Calculated properties

According to DFT-PBE, ordered Cs0.5Li0.5Au in #123 (at 2 GPa) has a volume of 24.7 Å³/atom.
At the DFT-PBE level, ordered MoGe0.5Si1.5 in #38 shows a volume of 14.1 Å³/atom.
According to DFT-PBEsol, VTaGe2Si2 in #5 has a volume of 14.4 Å³/atom.
At the DFT-PBEsol level, GeBi2S2Te2 in I-4m2 (at 8 GPa) shows a volume of 25.7 Å³/atom.